{"compound": "Si2H6* dissociation into SiH3SiH2* and H* on Si-terminated NbSi2(10-12) with 9.1 preadsorbed Cl atoms per nm²", "system": "supercell area of 1.53 nm²", "method": "r²SCAN+rVV10//rev-vdW-DF2", "remark": "the same calculation in rev-vdW-DF2 missed its lab check on clean surfaces' barriers; the surface itself rearranges; the layer rearranges into a lower form than its reference; the layer rearranges into a higher form than its reference, and a lower one may exist; an adsorbed state may be short-lived; the layer has a lower arrangement that the search missed; counts from the reactant's rearranged layer; the top may be too high, as its layer is in a higher form than the reactant's; the search may have missed a lower arrangement of the layer; may include a further rebuilding of the surface; the barrier may be far too high, as the top wasn't joined to the reactant; getting through the layer probably has a higher barrier; no saddle, as the path falls straight to the products", "energy of the proposed path's top above the separately adsorbed products [eV]": 0.93}